Calculated properties

crystal, symmetry, system, theory, result
Ta2VO7, No. 4, -, r²SCAN+U+rVV10, volume 11.3 Å³ per atom
SrPdBi2, P21/m, -, "a learned potential, on a structure that the potential relaxed and DFT didn't", "volume by a learned potential, on a structure that it relaxed and DFT didn't 27.73 Å³ per atom; formation energy by a learned potential, on a structure that it relaxed and DFT didn't -0.648 eV per atom; energy above rivals by a learned potential, on a structure that it relaxed and DFT didn't 19 meV per atom"
Ga3P4, P63/mmc, -, r²SCAN+rVV10, formation energy -0.11 eV per atom
Mg2AlNbO6, No. 146, "gap: HSE06, wavelength: 589, thickness: 500", "r²SCAN with independent particles and HSE06's gap, at long wavelengths", long-wave refractive index by independent particles 1.92; long-wave birefringence by independent particles 0.084
HfNbMn3Zn, P63mc, (0001) surface, r2SCAN, surface energy 2.37 J/m²
Th2V3Tc, No. 166, -, r2SCAN, largest atomic moment 1.64 μB; magnetisation 0.05 T; size of the spin polarisation at Fermi level 5 %; lead of parallel spins over the best other order -34 meV per magnetic atom
Cs9TaAs8I6, No. 75, -, r²SCAN+rVV10, density 4.33 g/cm³; energy above competing phases 76 meV/atom; cohesive energy 3.12 eV/atom
YMnInO5, No. 55, -, r²SCAN+U, volume 11.9 Å³ per atom
CrAu7Bi, C2/m, -, r2SCAN, net magnetic moment 0.00 μB per atom
Ag2ZnCoS3, No. 194, -, r²SCAN+rVV10, volume 17.0 Å³ per atom
SnNb2O5, P21/c, -, r²SCAN+rVV10, net magnetic moment 0.00 μB per atom
BiTi11N11, No. 129, -, r2SCAN, volume 10.6 Å³ per atom